{"formula": "GaAs", "case": "interstitial H atom (H_i), charge 0, spin 1/2, about C3v symmetry, nucleus: As with 1 H at 1.71 Å and 3 Ga at 2.42 Å, with the most spin", "xc": "PBEsol on HSE06 geometries", "remark": "this charge is never the stable one; the isotropic part lacks core polarization; in a test radical the isotropic part was over 25% off the all-electron value", "isotropic hyperfine coupling to arsenic-75 [MHz]": 157, "⁷⁵As anisotropic hyperfine constant b (A∥ = a + 2b) [MHz]": 94.1}